Simulation summary

| Compound | Space group | System | Method | Result | experiment |
|---|---|---|---|---|---|
| AgAlGa | P3m1, no. 156 | spin-orbit: if heavy | anisotropic Eliashberg theory in r2SCAN | superconducting temperature by anisotropic Eliashberg theory in r2SCAN, with any correction for spin-orbit coupling 1.1 K | - |
| GaI$_{7}$S | Pc, no. 7 | - | HSEsol | volume 42.6 Å³ per atom | - |
| Ni$_{20}$P$_{6}$Ti$_{3}$ | R3m, no. 160 | - | r²SCAN | Fermi velocity 1.06 10⁵ m/s | - |
| CS$_{2}$ | I$\bar{4}$2d, no. 122 | - | HSE | calculated least direct gap 2.58 eV; density 2.72 g/cm³; energy above competing phases 581 meV/atom | CS2 (Cmce): density 1.554 g/cm³ |
| B$_{4}$ErW | Pbam, no. 55 | - | r²SCAN | energy of formation -0.66 eV per atom | - |
| Sr2C3 | I-43d | - | GGA-PBEsol | density 4.01 g/cm³; energy above competing phases 126 meV/atom; states at Fermi level 0.27 per eV per atom | - |
| O$_{8}$Pd$_{3}$Sn | P2/m, no. 10 | - | r²SCAN | energy of formation -0.76 eV per atom | - |
| Ra2Sn | Fm-3m | - | r²SCAN | bulk modulus 18 GPa | - |